According to RPBE//rev-vdW-DF2, Si2H6(ads) → SiH3SiH2(ads) + H(ads) on Mo(321) at a Cl precoverage of 7.2 nm⁻² (cell cross-section 1.11 nm^2) (remark: the layer rearranges into a higher form than its reference, and a lower one may exist; an adsorbate has partly split; an adsorbed state may be short-lived) has an activation barrier for the back reaction starting from separately adsorbed products of 1.32 eV.
According to optB88-vdW//rev-vdW-DF2, the CO2* → CO* + O* step on RuAl(100) with Al termination and 11.2 CO per nm² preadsorbed (cell cross-section 1.07 nm^2) (remark: the same calculation in rev-vdW-DF2 missed its lab check on clean surfaces' barriers; the layer rearranges into a higher form than its reference, and a lower one may exist) has an activation barrier for the back reaction starting from separately adsorbed products of 0.23 eV and a transition-state energy relative to the gas-phase reactant of 0.86 eV.